Calculated properties

Ca3Al2S5Se (space group R3) was studied in SevenNet-l3i5 (machine-learned potential), where its atomic volume equals 26.6 A^3/atom.